DFT results

DFT (r2SCAN) run on monoclinic Ag2Au3Zn2 in C2/m finished: absorption cross section per unit volume of a small sphere in water from 400 to 700 nm = 26 μm²/μm³, absorption cross section per unit volume of a small sphere in water from 700 to 1350 nm = 1.3 μm²/μm³
DFT (r2SCAN) run on LaY3Ni8 in R3m finished: absorption cross section per unit volume of a small sphere in water from 400 to 700 nm = 14 μm²/μm³, absorption cross section per unit volume of a small sphere in water from 700 to 1350 nm = 4.2 μm²/μm³
DFT (r2SCAN) run on Y2WMoC3 in Cm finished: absorption cross section per unit volume of a small sphere in water from 400 to 700 nm = 15 μm²/μm³, absorption cross section per unit volume of a small sphere in water from 700 to 1350 nm = 6.4 μm²/μm³
DFT (r2SCAN) run on orthorhombic NiPdSi2 in Pmc21 finished: absorption cross section per unit volume of a small sphere in water from 400 to 700 nm = 14 μm²/μm³, absorption cross section per unit volume of a small sphere in water from 700 to 1350 nm = 7.6 μm²/μm³
DFT (r2SCAN) run on orthorhombic Cu4Ge4Sc3 in Immm finished: absorption cross section per unit volume of a small sphere in water from 400 to 700 nm = 11 μm²/μm³, absorption cross section per unit volume of a small sphere in water from 700 to 1350 nm = 4.9 μm²/μm³
DFT (r2SCAN) run on tetragonal MgRu4Si3 in P4/mmm finished: absorption cross section per unit volume of a small sphere in water from 400 to 700 nm = 9.8 μm²/μm³, absorption cross section per unit volume of a small sphere in water from 700 to 1350 nm = 15 μm²/μm³
DFT (r2SCAN) run on tetragonal Pd3RhSn4Sr2 in P-4m2 finished: absorption cross section per unit volume of a small sphere in water from 400 to 700 nm = 34 μm²/μm³, absorption cross section per unit volume of a small sphere in water from 700 to 1350 nm = 4.6 μm²/μm³
DFT (r2SCAN) run on rhombohedral Al6PtSi4Tb2 in R-3m finished: absorption cross section per unit volume of a small sphere in water from 400 to 700 nm = 13 μm²/μm³, absorption cross section per unit volume of a small sphere in water from 700 to 1350 nm = 5.5 μm²/μm³